Computed values

amorphous SiO2 with 4.1 OH per nm², band of the C-C stretch of CH bonded to two C and Hf (the lower in wavenumber of 2 such; one mode per cell) at the reacting site before the step O-H* + O-Hf(C5H5)(NMe2)2* → (O)2Hf(C5H5)(NMe2)* + HNMe2 (earlier: HfCp(NMe2)3 binds at O-H and loses NMe2 as HNMe2), 1.5 nm² cell | rev-vdW-DF2 (remark: such values missed their lab check in r2SCAN+rVV10; one small patch, and a learned potential made the glass) | harmonic wavenumber 1124 cm^-1
ferroelectric orthorhombic HfO₂, Ta-Si pair (Ta_Hf–Si_Hf), charge +1, C1 symmetry, local vibrational mode: the highest of 3 | PBEsol at r2SCAN's lattice (remark: its lab check passed, but had no case like this; the structure may be metastable in r2SCAN) | harmonic wavenumber 815 cm^-1